Within RPBE, Al segregated to a substitutional site at the Σ5 (310)[001] STGB in fcc Cu (1 Al per 0.20 nm² of GB, tension ⊥ GB, 0 K, fixed lateral cell, 40-site bicrystal, min. lateral size 3.6 Å, GB–GB distance 12 Å) (remark: not checked against measurements; the boundary with Al rearranged before its highest stress; too small to tell from the scatter between runs) is found to have an ideal tensile strength change Δσ_max/σ_max(clean GB) of 2.3 %.

Within r2SCAN meta-GGA, Th segregated to a substitutional site at the Σ5 (210)[001] STGB in fcc Ir (1 Th per 0.17 nm² of GB, tension ⊥ GB, 0 K, fixed lateral cell, 30-site bicrystal, min. lateral size 3.9 Å, GB–GB distance 13 Å) (remark: not checked against measurements; less sure, as a step didn't converge; the clean boundary gave way in part first, so it may depend much on the loading steps) is found to have an ideal tensile strength change Δσ_max/σ_max(clean GB) of -26.6 %.

Ga substituting for Ag at the Σ9 (221)[1-10] symmetric tilt grain boundary in fcc Ag (1 Ga per 0.51 nm² of GB, tension ⊥ GB, 0 K, fixed lateral cell, 80-site bicrystal, min. lateral size 5.8 Å, GB–GB distance 14 Å) was studied in r2SCAN meta-GGA (remark: not checked against measurements; the boundary with Ga gave way in part first, so it may depend much on the loading steps; the clean boundary gave way in part first, so it may depend much on the loading steps; too small to tell from the scatter between runs), where its ideal tensile strength change Δσ_max/σ_max(clean GB) equals -1.7 %.